Simulation summary

1. cubic Ba₂AlNbO₆ [Fm3̄m]: DFT-HSE06 calculated smallest valence-to-conduction band separation at the same k-point 4.60 eV, calculated E_g (with SOC) 4.57 eV, ρ 6.48 g/cm^3, signed distance to the hull of all other phases (positive above) 29 meV per atom
2. cubic Y₂Zr₆N₇ [Fm3̄m]: DFT-PBEsol formation energy -1.79 eV per atom
3. KMg3GeAs [P4/nmm], temperature: 300: Boltzmann equation in r²SCAN mean κ_lat at T = 300 K obtained by solving the phonon Boltzmann equation with r2SCAN force constants 4.57 W/mK, r2SCAN phonon thermal conductivity κ_ph in the direction of poorest heat conduction at 300 K 1.52 W/mK, maximum-to-minimum directional phonon thermal conductivity ratio at 300 K from the r²SCAN functional 4, mean fractional phonon linewidth ⟨Γ/ω⟩ at T = 300 K from r²SCAN 1.3 %, r2SCAN BTE coherent share of κ_lat at 300 K 4.54 %
4. (100)-oriented orthorhombic MgZn₃O₄ surface [Pmn2₁]: DFT-r2SCAN surface energy 1.27 J/m^2
5. (101̄2)-oriented hexagonal Ti₂B₂C surface [P6₃/mmc]: DFT-PBEsol workfunction 3.83 eV
6. orthorhombic Hf₄Sb₃Te₅ [Pmm2]: r²SCAN, with independent particles Im(ñ) of the film at 365 nm 2.59, refractive index n of the film at 365 nm 3.38
7. CuCdBe2AlTe5 [P1]: r²SCAN+rVV10 bulk modulus B 55 GPa
8. Na2W2O7 [P21]: DFT-r2SCAN calculated band-gap energy 2.77 eV
9. cubic MnCoRuSb [F4̄3m]: DFT-r2SCAN shear modulus μ 76 GPa, tensile modulus 200 GPa
10. rhombohedral Ba₂Bi₂TiNb₂O₁₂ [R3̄m]: DFT-HSE06 volume per atom 14.3 A^3/atom
11. (310)-oriented tetragonal Mg₆Cd₂SeS₇ surface [I4/mmm]: DFT-r2SCAN surface energy 0.60 J/m^2
12. (210)-oriented orthorhombic K₅InS₄ surface [Pbca]: r²SCAN+rVV10 surface energy 0.35 J/m^2
13. triclinic Cs₂Sn₅Si₃B₁₆N₁₆F₂₄ [P1]: DFT-HSE06 volume per atom 16.3 A^3/atom
14. cubic La₆MgIn [Fm3̄m], spin-orbit: if heavy: linear response in r²SCAN λ_e-ph 1.87
15. trigonal ZnHfN₂ [P3m1]: DD-RSH-CAM with spin-orbit coupling calculated band-gap energy 3.56 eV
16. monoclinic MgTe₉ [C2]: r²SCAN+rVV10 shear modulus μ 15 GPa, tensile modulus 38 GPa
17. tetragonal MgZn₃S₄ [I4̄2m]: r²SCAN+rVV10 formation energy -1.13 eV per atom
18. Sr6PbFe4O10Br4Cl2 [P-4m2]: DFT-HSE06 (remark: or more, without spin-orbit coupling) maximum effective mass of holes over all directions with the HSE06 hybrid functional 50 m0
19. orthorhombic MgSeO₄ [Imma]: r²SCAN, without spin-orbit coupling, over all directions electron band mass 0.48 m0
20. monoclinic W₃O₈ [P2₁], temperature: 300: Boltzmann equation in r²SCAN+U mean fractional linewidth ⟨Γ/ω⟩ at T = 300 K from the r2SCAN+U phonon Boltzmann equation 6.72 %, κ_C/(κ_P + κ_C) at T = 300 K (r2SCAN+U phonon BTE) 72.10 %
21. CsSn2I5 [Cmmm]: r²SCAN+rVV10 (remark: without LO-TO splitting) highest Γ-point phonon frequency 110 cm⁻¹
22. TiV2O7 [Pa-3]: r²SCAN+U electronic dielectric constant 4.74
23. orthorhombic Bi₂Ti₂O₇ [P2₁2₁2₁]: r²SCAN+rVV10 formation energy -2.48 eV per atom
24. (116)-oriented tetragonal MnCu₃ surface [I4/mmm]: DFT-r2SCAN workfunction 4.43 eV